Computed values

Pt₄HfS₂Se₈, ultrathin sheet
functional: rev-vdW-DF2
electron affinity (EA): 4.7 eV

(100) In₂NbHf₅ surface (I4/mmm), 4.3 Å thick
functional: GGA-PBEsol
workfunction: 4.1 eV

Ni₆PtMn₅ (Pmmm), point defect Oᵢ×, calculated in a cell of 24 atoms
functional: GGA-PBEsol
electronic DOS in a window of about ±0.4 eV centered on the Fermi energy: 1.041 states/eV per atom
spin polarization P close to the Fermi level: 18.61 %
net spin magnetic moment per cell: 40.91 μ_B

IrTiSi (Pnma), point defect Li_{Ti}, 1/8 substitution
functional: r2SCAN+rVV10
electronic DOS in a window of about ±0.4 eV centered on the Fermi energy: 0.557 states/eV per atom